Calculated properties

With DFT-r2SCAN, we obtain for substitutional antimony on an zirconium site in a-Zr₆₁Ni₃₉ (unweighted average over sites) (remark: this method missed its lab check; a learned potential made the glass; only 1 site gave a value; sites were chosen for an easy hop of the host's atom) an activation energy of the vacancy hop relative to Zr's own (barrier difference less binding) of 0.12 eV. With PBEsol on r²SCAN geometries, we obtain for Ir on Zr's site in amorphous Ru50Zr50 (mean over sites) (remark: the same calculation in r2SCAN missed its lab check; a learned potential made the glass; only 1 site gave a value; sites were chosen for an easy hop of the host's atom) an activation energy of the vacancy hop relative to Zr's own (barrier difference less binding) of 0.20 eV.